Computed values

With DFT (PBEsol), we obtain for Bi incorporated on the Te sublattice in PtSTe (P3m1, #156) (1 in 9) an a of 3.833 Å, a unit-cell parameter c of 4.796 Å, a ⟨d⟩ from the doped site to its 3 NNs of 2.737 Å and a change in average atomic volume of 0.817 %. Calculations on the (100) surface of Ti4CN (I-4m2) (8.3 Å film) with DFT (r2SCAN) yield a density of states within about 0.2 eV of the Fermi energy of 0.493 states/eV per atom. With DFT (PBE), we obtain for the (100) surface plane of tin antimonide (SnSb) (P4/mmm, #123) (12.4 Å film) an E_surf of 0.37 J m⁻². Calculations on GaAl4As5 (Cm, #8) with hybrid DFT (HSE06) yield a calculated widest gap in the density of states around E_F of 1.975 eV and a calculated E_gap (HOMO-LUMO) of 1.975 eV. Calculations on CeGa2Al2 (I4/mmm, #139) with DFT (PBE) yield an a of 4.198 Å, a unit-cell parameter c of 11.32 Å, a density of 5.551 g/cm³, an avg. NN distance r_NN of 2.696 Å and a minimum interatomic distance of 2.504 Å. Calculations on the (010) surface plane of In2Ga2P3Bi (Cm, #8) (8.2 Å film) with DFT (PBEsol) yield an avg. NN distance r_NN of 2.444 Å, a film thickness (nucleus to nucleus) of 7.463 Å and a minimum interatomic distance of 2.333 Å. Calculations on In3GaSb4 (P-43m, #215) with DFT (PBE) yield an average volume per atom of 34.8 Å^3/atom. With DFT (r2SCAN), we obtain for Hf2Ti2NbC3N2 (Imm2, #44) a density of states within about 0.4 eV of the Fermi energy of 0.297 states/eV per atom and an excess enthalpy over a mechanical mixture of Imm2 Hf2Ti2NbN5 and Imm2 Hf2Ti2NbC5 of -46.90 meV/atom. With DFT (PBE), we obtain for Ba2HfO4 (I4/mmm) a formation energy from the elements of -3.15 eV atom⁻¹. Calculations on Ge incorporated on the Ga sublattice (site 3 of 4) in Ga6As5Sb (R3, #146) (1 in 12) with DFT (PBEsol) yield an energy of substitution of 1.21 eV. Calculations on a neutral S vacancy (site 1 of 3) in a sheet of Hf2S3Se (36-atom cell, from the pure elements) with DFT (PBEsol) yield a ΔE_f of 3.44 eV. Calculations on C incorporated on the N sublattice (site 1 of 4) in GeSi2N4 (P21/m, #11) (1 in 16) with DFT (PBEsol) yield a net spin magnetic moment per cell of 1 Bohr magnetons and a maximum site-projected spin moment of 0.354 Bohr magnetons.